First-principles data

According to r²SCAN, Ag4Rb2KCsTe4 (I4mm, no. 107) has a mean atomic volume of 33.2 Å³ per atom.

At the r2SCAN+rVV10 level, SrPtMg2Si (I4mm) shows a D(E) averaged from about 0.2 eV below to about 0.2 eV above EF of 0.366 states/eV per atom.

At the PBEsol level, Ag2SiTe3 (Cmc21, no. 36) shows a minimum optical phonon frequency ω_min at the Γ point (imaginary modes negative) of 23.36 cm-1, a Tr(κL)/3 at 300 K of 1.019 W/(m K) and a lattice thermal conductivity (κxx + κyy + κzz)/3 at 300 K with one isotope per element of 1.026 W/(m K).

According to MACE-MPA-0 (machine-learned potential), Pd3Ru3Ge2Si (Amm2, no. 38) (remark: doubtful: it relaxed to a cell whose proportions differ from the given one's by over 8%) has a mean atomic volume of 14.5 Å³ per atom.

According to r2SCAN+SOC, ScLiFr2Br2Cl4 (I4/mmm, no. 139) has a mean atomic volume of 29.7 Å³ per atom.

At the HSE06 level, MgCdZn5Se7 (R3m) shows a ΔHf of -0.92 eV per atom.

According to RPA@r2SCAN, δ-Al3Pd2 has a ΔHf of -0.81 eV per atom.

According to HISS, InScGaY2N5 (Cm) has a calculated bandgap of 3.14 eV.

According to PBEsol, LiCsSe (P42/mmc, no. 131) has a mean atomic volume of 37.4 Å³ per atom.

According to PBEsol, SnGe3C2 (Cm, no. 8) (at p = 2 GPa) (remark: without LO-TO splitting) has a maximum zone-center phonon frequency (no LO-TO splitting) of 1035 cm-1.

According to HISS, AuLaSrSTe2 (Cmcm, no. 63) (under biaxial strain of +1.6% in the (001) plane, other dimensions fixed) has a calculated Eg (direct) of 1.713 eV.

At the PBEsol level, SrBa4Te5 (R-3m, no. 166) (remark: without LO-TO splitting) shows a maximum zone-center phonon frequency (no LO-TO splitting) of 144 cm-1.

According to HISS, CuAu (Pm-3m, no. 221) has a D(E) averaged from about 0.2 eV below to about 0.2 eV above EF of 0.223 states/eV per atom and a ⟨vF⟩ of 16.06 10⁵ m/s.

At the SG4 level, YCa2SbO6 (R3) shows a hole effective mass (harmonic mean over directions) of 3.040 m0.

At the PET-OMat-S (machine-learned potential) level, TiNb5CN5 (P3m1, no. 156) shows a ΔHf of -1.07 eV per atom.

According to PBEsol, ZnMgO2 (P-6m2, no. 187) (+2% (10-10) biaxial strain) has a mean atomic volume of 11.3 Å³ per atom.